Computed values

crystal & symmetry & case & method & remark & result \\
\hline
tetragonal ordered Hf$_{0.2}$Ti$_{0.8}$C (110) & #139 & 6.6 Å slab & r²SCAN & - & average nearest-neighbour interatomic distance 2.130 angstrom; film thickness measured between the outermost atomic centers 4.559 angstrom; shortest nearest-neighbor distance 2.072 angstrom \\
orthorhombic MgPdGa & #62 & - & PET-MAD-S 1.6 (machine-learned potential) & - & cell volume per atom 17 Å³ per atom \\
InAlGa₃Sb₅ & Cm, monoclinic & - & HSE & doubtful & imaginary refractive index (589 nm) 0.918 \\
tetragonal FeSi$_2$ (001) & - & 10.2 Å slab & r²SCAN+rVV10 & - & D(E) averaged from about 0.2 eV below to about 0.2 eV above E$_F$ 0.446 states/eV per atom \\
LaFeCoB2 & I-4m2 & neutral Fe-on-Co antisite, 25-atom cell & optB88-vdW & - & D(E) averaged from about 0.4 eV below to about 0.4 eV above E$_F$ 0.727 states/eV per atom \\
paramelaconite (Cu$_4$O$_3$) & - & Ge$_\text{Cu}$ center (4-fold site), site fraction 1/16 & PET-OMat-S (machine-learned potential) & - & substitution energy -0.8 eV \\
orthorhombic CsI$_2$Br & #62 & v$_\text{Br}^{0}$ center, 32-atom cell, μ$_i$ = μ$_i$(pure element) & r²SCAN & - & energy of formation 1.5 eV \\
MgAl2HfO6 & R3 & - & r²SCAN-L & doubtful & hole effective mass m$_h$* harmonically averaged over directions 1.187 mₑ \\
monoclinic PtNiCu$_2$Al$_6$ (010) & #8 & 6.2 Å slab & LDA & - & D(E) averaged from about 0.2 eV below to about 0.2 eV above E$_F$ 0.408 states/eV per atom \\
orthorhombic TaV$_5$W$_6$ (001) & #71 & 13.0 Å slab & r²SCAN & - & E$_{vac}$ − E$_F$ 4.8 eV \\
tetragonal Ti$_4$MnIr & #123 & - & GGA-PBEsol & - & D(E) averaged from about 0.2 eV below to about 0.2 eV above E$_F$ 1.239 states/eV per atom; spin polarisation of the electronic states near the Fermi level -6.97 %; maximum local spin moment 0.164 μB \\
cubic Mo$_3$Pd$_2$N (001) & #213 & 8.5 Å slab & HSE03 & doubtful: it includes the strain energy of another functional's geometry & surface energy per unit area 2.7 J/m^2 \\
monoclinic Cu$_2$Cr$_3$TaS$_8$ & #10 & - & PBEsol+DMFT & not the ground state & largest local d moment surviving at long times in the paramagnet 2.921 μB; maximum equal-time d-shell moment 3.189 μB \\
orthorhombic HfTi$_2$Sb (001) & #63 & 3.9 Å slab & HSE & - & calculated band-gap energy 0.0 eV \\
L21 TiCu$_2$Al & - & Ni$_\text{Cu}$ center, site fraction 1/16 & GGA-PBEsol & - & substitution energy -0.7 eV \\
Co2AlSi & - & (110) film, about 8 Å thick (on the ordered crystal's own axes), with Ga for the outermost Al & r²SCAN & - & net magnetization 0.4 Bohr magnetons per atom \\